Calculated properties

According to HSE03, Cd2SnMgO4 in P4mm has a theoretical energy band gap of 0.85 eV.

According to PBE+U, CsLi7Fe2O6 in C2/m has a magnetization M of 0.00 Bohr magnetons per atom.

According to HSE06@PBE, an atomically thin sheet of BiSb3Se3Te3 (remark: doubtful) has an EA of 4.06 eV.

According to revPBE, tetragonal ordered AlSb0.6As0.4 in I-4m2 has a theoretical minimum direct energy gap of 1.112 eV.

According to DFT-PBEsol, cubic HfSr2SiO6 in Fm-3m (remark: without LO-TO splitting) has a top zone-centre optical mode of 851 cm^-1.

At the rev-vdW-DF2 level, Ge2As2Te5 in P-3m1 shows a theoretical energy band gap of 0.32 eV.

According to WC, tetragonal CdPbCs2Cl6 in P4/mmm (+1% (001) biaxial strain, out-of-plane dimension fixed) has a theoretical minimum direct energy gap of 2.413 eV.

According to PET-MAD-S 1.6 (machine-learned potential), InAs has a bulk modulus B0 of 55 GPa. When it is measured, the bulk modulus is 58 GPa (300 K).

At the DFT (LDA) level, GeF2 in Fm-3m shows a mass per unit volume of 4.719 g/cm³, an average nearest-neighbor distance ⟨dNN⟩ of 2.330 Å, a lattice parameter a of 5.380 Å and a mean bond length between the Ge site and its 8 nearest neighbours of 2.330 Å. Experiment gives GeF2 (orthorhombic, P212121) a density of 3.64 g/cm³ (298 K).

According to PBE+D3(BJ), Al8Te3Se3S2 in Pm has a formation energy per atom of -0.55 eV/atom.

According to PET-MAD-S 1.6 (machine-learned potential), tetragonal ZnBa3P2S in P4/mmm has a Hill-averaged shear modulus GH of 16.45 GPa, a Hill-averaged Young's modulus of 43.09 GPa, an elastic stiffness coefficient c11 of 66.75 GPa, an elastic stiffness coefficient c12 of 33.53 GPa, an elastic stiffness coefficient c13 of 11.48 GPa and an elastic stiffness coefficient c33 of 92.37 GPa.

At the DFT-PBEsol level, cubic ordered Mg0.75Cd0.25S in P-43m shows a conduction-band effective mass of 0.23 m_0.

According to PW91, m-HfO2 has a hole effective mass (harmonic mean over directions) of 2.401 m_0.

According to DFT-PBEsol, B8 AlP (biaxial ε∥ = +1%, (0001) plane) has a strain perpendicular to the (0001) plane of -0.652 %.

At the DFT-r2SCAN level, rhombohedral AuNaC2N2 in R-3 (under an applied pressure of 10 GPa) shows a theoretical energy band gap of 0.37 eV.

According to MACE-MPA-0 (machine-learned potential), trigonal Pb2GeSe3 in P-3m1 (biaxial ε∥ = +0.5%, (10-10) plane) has an average volume per atom of 27.7 A^3/atom.

According to DFT-r2SCAN, tetragonal WBaO4 has a formation energy per atom of -2.88 eV/atom. In the lab, it shows a formation enthalpy of -1703 kJ/mol (298 K).

At the DFT-r2SCAN level, cubic BaLiF3 in Pm-3m shows a formation energy per atom of -3.76 eV/atom.

According to DFT-PBE, cubic AlSc3Si in Pm-3m has an average volume per atom of 24.6 A^3/atom.

At the GW (G₀W₀@PBEsol) level, rock-salt NaCl in Fm-3m (-1% uniaxial strain along [001]) shows a theoretical minimum direct energy gap of 8.018 eV. Measurements on unstrained NaCl (NaCl type, Fm-3m) find a band gap of 8.5 eV.

According to DFT-r2SCAN, Ge5Si3 in Pmm2 (+1.5% uniaxial strain along [100], other dimensions held) has an energy relative to the unstrained structure of 2.401 meV atom⁻¹ and a longitudinal stress in uniaxial tension (+) or compression (−) of 2.535 GPa.

According to DFT-PBE, tetragonal ordered Sn0.5Ge1.5Pb in I-4m2 (biaxial ε∥ = -0.75%, (001) plane) has a N(E) within ~0.2 eV of EF of 0.155 states/eV per atom, an energy relative to the unstrained structure of 0.619 meV atom⁻¹ and a mean in-plane stress σ∥ (positive = tensile) of -0.418 GPa.

At the DFT-PBE level, orthorhombic Ga3Mn2Er2 in Pnma shows a lattice parameter a of 18.37 Å, a unit-cell parameter b of 4.189 Å and a lattice constant c of 6.852 Å.

According to BLYP, monoclinic Mo3TaS6Se2 in Pm (remark: doubtful) has a N(E) within ~0.4 eV of EF of 0.258 states/eV per atom.

At the DFT (LDA) level, tetragonal rutile SnO2 (remark: doubtful) shows an average high-frequency dielectric constant of 4.458 and a polarization-averaged long-wavelength refractive index of 2.111. In experiments on it, the electronic permittivity is 4.1 (approximate value) and the refractive index is 2.1.

At the DFT-PBE level, CaFe2O4-type Co2CaO4 (remark: doubtful: it includes the strain energy of another functional's geometry) shows a formation energy per atom of -1.54 eV/atom.

At the DFT-PBEsol level, rhombohedral Al3LuO6 in R3 (in the unit cell of GaAl3O6) shows an ε(0) of 10.9.

At the DFT (LDA) level, a sheet of ReW3Se6Te2 shows a N(E) within ~0.2 eV of EF of 0.199 states/eV per atom.

According to DFT-PBE, tetragonal Cr2InAgO8 in I-4 (remark: doubtful) has a lattice parameter a of 4.960 Å, a lattice constant c of 11.63 Å, a mass per unit volume of 5.276 g/cm³, an average nearest-neighbor distance ⟨dNN⟩ of 1.789 Å, a shortest Ag–neighbor distance in the first coordination shell of 2.421 Å and a longest Ag–neighbour distance in the first coordination sphere of 2.519 Å.

At the DFT-PBEsol level, rhombohedral ZnGaInO4 in R3m (uniaxial strain ∥ [0001]: +3%) shows an average lateral strain of -0.876 %.

According to DFT-PBEsol, rhombohedral AlBN2 in R3m (uniaxial strain ∥ [0001]: -0.5%) has a conduction-band effective mass of 0.42 m_0.

According to DFT-PBE, hexagonal AlZr2N in P6_3/mmc (biaxial ε∥ = -2%, (0001) plane) has an average volume per atom of 16.1 A^3/atom.